Computed values

ωB97M-V//ωB97X-D3(BJ) predicts that the gas-phase dissociative ionization e⁻ + Cu(nacnac)(NH3) → Cu(NH3) + nacnac⁺ (rearranged) + 2 e⁻ (nacnac: N,N'-dimethyl-2,4-pentanediiminato) (remark: not checked against measurements) has a thermochemical threshold at 0 K of 8.12 eV.
PBEsol + dilute-defect thermodynamics predicts that PdSi (palladium monosilicide) (space group Pnma) (0.2 at% Si above stoichiometry) (remark: the same calculation in r2SCAN missed its lab check on diffusion in compounds; a lower path may exist) has a total effective activation energy Q_b for diffusion parallel to the b axis by the Si antisite/vacancy defect pair at 300 °C, sum of formation and migration terms of 1.35 eV and a Q_2V,eff (∥ b, 300 °C), E_f,2V + E_m,2V of 2.55 eV.
rev-vdW-DF2 gives cyclo[CH(CH2CH3)CH2CH2CH2CH2] adsorbed on Co/Si-terminated CoSi2(110) (remark: this method missed its lab check) an adsorption energy E_ads (negative = bound) of -0.69 eV and a formation energy with CH₄(g) and H₂(g) as reference states of 3.95 eV.
r2SCAN gives an O atom (bonded to 2 In and 2 Ga; 3.95 Å from the defect) at interstitial H (charge +1; as a hydroxyl; nearest metals Ga at 2.5 Å, Zn at 2.6 Å, In at 2.7 Å, In at 2.9 Å and In at 3.1 Å) in amorphous InGaZnO_x (In/Ga/Zn molar ratio 3/1/1) (remark: not checked against measurements; a learned potential made the glass; without the cell's charged background, about 0.2 eV higher per unit of positive charge; with the core hole its sign may differ) an initial-state chemical shift of the O 1s binding energy from its mean in the defect-free film of 0.54 eV and an initial-state contribution to the O 1s binding energy shift, referenced to the same atom with no defect present of -0.10 eV.